Calculated properties

According to vdW-DF-cx, a Lu atom occupying a Ti lattice site (LuTi) (site 3 of 3) in Ti6Ba2O13 (space group No. 12) (1 in 12) has a DOS within ~0.4 eV of E_F of 0.300 states/eV per atom.